Calculated properties

Formula; Space group; Theory; Result
hexagonal AuCs3Pb5; P63/mmc, hexagonal; r²SCAN; volume per atom 52.0 Å³/atom
monoclinic lanthanum nickel manganite; P21/c, monoclinic; GGA-PBE; heat of formation -2.45 eV per atom
tetragonal CaHfN2; P4/nmm, tetragonal; r²SCAN; "mass density 6.52 g/cm3; energy above the convex hull of competing phases 202 meV per atom; cohesive energy Ec 6.12 eV per atom"
PdICl; R-3; r2SCAN+rVV10; heat of formation -0.48 eV per atom
Zr2I3Br; P21/m; r2SCAN+rVV10; heat of formation -1.14 eV per atom
tetragonal LuO7RbTa2; I-4m2, tetragonal; HSE; "calculated direct gap Eg^dir 4.37 eV; mass density 8.10 g/cm3; energy above the convex hull of competing phases 75 meV per atom"
rhombohedral ClIRb; R-3, rhombohedral; GGA-PBE; heat of formation -1.29 eV per atom
spinel manganese chromite; -; r2SCAN+U; heat of formation -2.34 eV per atom